Calculated properties

With MACE-MPA-0 (machine-learned potential), we obtain for LuScTa2O8 (P2) an arithmetic mean of the Voigt and Reuss shear moduli of 64.02 GPa and a VRH Young's modulus of 169.3 GPa.